Calculated properties

According to DFT (LDA), hexagonal HfTiSi (P-62m, No. 189) has a mean atomic volume of 16.4 Å³/atom.
At the SG4 level, tetragonal WCo2Ga (P4/mmm, No. 123) shows a N(E) within ~0.4 eV of EF of 0.633 states/eV per atom.
According to r²SCAN-L, LiAgSe (Cmme) has an effective mass of electrons of 0.37 m_0.
At the r²SCAN+D3(BJ)+SOC level, orthorhombic TiMoN2 (Amm2, No. 38) shows a mean atomic volume of 9.7 Å³/atom.
According to DFT (r2SCAN), Ir4Cu3 (R3) (at 10 GPa) has a cell parameter a of 6.926 Å, a unit-cell edge length c of 6.464 Å, a calculated density of 17.80 g/cm3, an average distance from each atom to its closest neighbor of 2.588 Å, a shortest Ir–X distance (X in the first shell) of 2.602 Å and a d_max from Ir to its first coordination shell of 2.649 Å.
At the SevenNet-l3i5 (machine-learned potential) level, CaPtZnAl2 (I4mm) shows a B0 of 77 GPa.
At the DFT (r2SCAN) level, tetragonal CaPtMnSi2 (I-4m2, No. 119) shows a net spin moment of 0.69 μB per atom.
According to DFT (r2SCAN), monoclinic Y2TeSeF2 (C2/m, No. 12) ((010) biaxial strain, ε∥ = +1%, ε⊥ = 0) (remark: doubtful) has an ε(0) of 19.8.